Simulation summary

| Crystal | Symmetry | System | Functional | Remark | Result |
|---|---|---|---|---|---|
| InAl3P4 | P-43m | Ca on Al's site, an ordered alloy | DFT (r2SCAN) | - | unpaired electron count at charge 0 1; unpaired electron count at charge -1 0.0 |
| Al8SbAs7 | F-43m | Ni_i, an ordered alloy | DFT (r2SCAN) | a lower state may be missing | unpaired electron count at charge +1 1; unpaired electron count at charge 0 0.0; μ_Ni in the PAW sphere at defect charge state q = +1 0.52 Bohr magnetons |
| GeAsSe | Pnna | Cl_i | r2SCAN+rVV10 | the spin is unsure; a lower state may be missing | unpaired electron count at charge +1 0.0; unpaired electron count at charge 0 1; unpaired electron count at charge -1 0.0; unpaired electron count at charge -3 0.0 |
| HZO | P-1 | Rh_Hf, an ordered alloy | DFT (r2SCAN) | the spin is unsure | unpaired electron count at charge +2 3; unpaired electron count at charge +1 2; unpaired electron count at charge 0 1; unpaired electron count at charge -1 0.0; unpaired electron count at charge -3 0.0; unpaired electron count at charge -5 0.0 |
| Mg3CdTe4 | P-43m | In_Mg, an ordered alloy | r2SCAN+rVV10 | - | unpaired electron count at charge +1 0.0; unpaired electron count at charge 0 1; unpaired electron count at charge -1 0.0 |
| silicon carbodiimide nitride | Aea2 | Cd_Si | DFT (r2SCAN) | - | unpaired electron count at charge -1 1; unpaired electron count at charge -2 0.0; unpaired electron count at charge -4 0.0 |
| BN | F-43m | interstitial Ar | DFT (r2SCAN) | the spin is unsure; a lower state may be missing | unpaired electron count at charge +2 0.0; unpaired electron count at charge +1 1; unpaired electron count at charge 0 0.0; unpaired electron count at charge -2 0.0; μ_Ar in the PAW sphere at defect charge state q = +1 -0.02 Bohr magnetons |
| rhombohedral YOF | R-3m | interstitial Cr | DFT (r2SCAN) | a lower state may be missing | unpaired electron count at charge +5 1; unpaired electron count at charge +4 2; unpaired electron count at charge +3 3; unpaired electron count at charge +2 4; unpaired electron count at charge +1 1; unpaired electron count at charge 0 2 |
| cadmium telluride | - | Pd_Cd | r2SCAN+rVV10 | the spin is unsure | unpaired electron count at charge +1 3; unpaired electron count at charge 0 2; unpaired electron count at charge -1 1; unpaired electron count at charge -2 0.0; μ_Pd in the PAW sphere at defect charge state q = +1 0.84 Bohr magnetons; μ_Pd in the PAW sphere at defect charge state q = 0 0.71 Bohr magnetons |
| MgZnO2 | Pmc21 | interstitial C, an ordered alloy | DFT (r2SCAN) | the spin is unsure; a lower state may be missing | unpaired electron count at charge +4 0.0; unpaired electron count at charge +2 0.0; unpaired electron count at charge +1 1; unpaired electron count at charge 0 2; μ_C in the PAW sphere at defect charge state q = +1 0.26 Bohr magnetons; μ_C in the PAW sphere at defect charge state q = 0 0.58 Bohr magnetons |
| ZrSiO4 | I41/amd | interstitial Pt | DFT (r2SCAN) | the spin is unsure; a lower state may be missing | unpaired electron count at charge +4 0.0; unpaired electron count at charge +3 1; unpaired electron count at charge +2 0.0; unpaired electron count at charge +1 1; unpaired electron count at charge 0 0.0; unpaired electron count at charge -2 0.0 |
| Zn4SeS3 | P-43m | Ba_Zn, an ordered alloy | DFT (r2SCAN) | - | unpaired electron count at charge +1 1; unpaired electron count at charge 0 0.0 |
| In3AlAs4 | P-43m | K on In's site, an ordered alloy | r2SCAN+rVV10 | the spin is unsure | unpaired electron count at charge 0 2; unpaired electron count at charge -1 1; unpaired electron count at charge -2 0.0; μ_K in the PAW sphere at defect charge state q = 0 0.07 Bohr magnetons |
| Al2SbAs | P-4m2 | O_i, an ordered alloy | r2SCAN+rVV10 | the spin is unsure; a lower state may be missing | unpaired electron count at charge +1 1; unpaired electron count at charge 0 0.0; unpaired electron count at charge -1 1; unpaired electron count at charge -2 0.0; μ_O in the PAW sphere at defect charge state q = +1 0.01 Bohr magnetons; μ_O in the PAW sphere at defect charge state q = -1 0.01 Bohr magnetons |
| MgZn7Se8 | F-43m | Bi_Se, an ordered alloy, on the 16e site with 4 Zn neighbours at a mean 2.47 Å | DFT (r2SCAN) | the spin is unsure | unpaired electron count at charge +1 2; unpaired electron count at charge 0 1; unpaired electron count at charge -1 0.0; μ_Bi in the PAW sphere at defect charge state q = +1 0.80 Bohr magnetons; μ_Bi in the PAW sphere at defect charge state q = 0 0.39 Bohr magnetons |
| cubic zinc sulphide | - | Re_Zn | DFT (r2SCAN) | the spin is unsure | unpaired electron count at charge +3 2; unpaired electron count at charge +2 1; unpaired electron count at charge +1 0.0; unpaired electron count at charge 0 1; μ_Re in the PAW sphere at defect charge state q = +3 1.31 Bohr magnetons; μ_Re in the PAW sphere at defect charge state q = +2 0.71 Bohr magnetons |